[MS-B86bl] TaNbMo2Se8 (Cm) (remark: doubtful: it includes the strain energy of another functional's geometry): heat of formation = -0.7 eV atom⁻¹
[TM] FeNi5W2 (I4/mmm) (remark: doubtful: it includes the strain energy of another functional's geometry): heat of formation = 0.1 eV atom⁻¹
[r2SCAN+D3(BJ)-ATM] In2Al5P4Sb3 (Cm): heat of formation = -0.4 eV atom⁻¹
[PBEsol] CsNa5Bi2 (P3m1): heat of formation = -0.4 eV atom⁻¹
[r2SCAN] Pb3Hg3SeTe5 (Cm): heat of formation = -0.3 eV atom⁻¹
[LDA] LaC8 (P6/mmm) (remark: doubtful: it includes the strain energy of another functional's geometry): heat of formation = -0.1 eV atom⁻¹
[PBEsol] Hf3Ga3AlTl5 (F222): heat of formation = -0.1 eV atom⁻¹
[LDA] MgScZr2 (P4mm) (remark: doubtful: it includes the strain energy of another functional's geometry): heat of formation = 0.0 eV atom⁻¹
[HSE06] FeCo4Ni4 (I4/mmm) (remark: doubtful: it includes the strain energy of another functional's geometry): heat of formation = -0.1 eV atom⁻¹
[BEEF-vdW] BaCa2Zn2Ga2 (R-3m) (remark: doubtful: it includes the strain energy of another functional's geometry): heat of formation = -0.4 eV atom⁻¹
[PET-OMAD-S (machine-learned potential)] Zr4CSb2As (P-3m1): heat of formation = -0.9 eV atom⁻¹
[WC] LiBa2CuP2 (P-6m2) (remark: doubtful: it includes the strain energy of another functional's geometry): heat of formation = -0.9 eV atom⁻¹